First-principles data

r²SCAN predicts that Cu-site Nb at the (111) ISF in copper (Fm-3m) (remark: not checked against measurements) has a segregation energy at the site closest to the fault plane (negative = bound) of 0.027 eV and a minimum segregation energy among sites near the fault, negative if attractive of -0.022 eV.
PBEsol on r2SCAN geometries predicts that Ti replacing Ir at the coherent twin interface with (111) twin plane in iridium (Fm-3m) (remark: not checked against measurements; the reference site may not be converged) has a segregation energy at the site closest to the fault plane (negative = bound) of -0.126 eV and a minimum segregation energy among sites near the fault, negative if attractive of -0.150 eV.